Calculated properties

DFT-r2SCAN predicts that monoclinic Ag8In3 (C2/m) has an energy of formation of -0.05 eV per atom. DFT-HSE06 predicts that NaScSe2 (R-3m) has an energy of formation of -1.79 eV per atom. r²SCAN+U gives orthorhombic Sr17Ti14O45 (Pmm2) an energy of formation of -3.40 eV per atom. DFT-r2SCAN predicts that trigonal Hf3Sn2C2 (P-3m1) has an energy of formation of -0.76 eV per atom.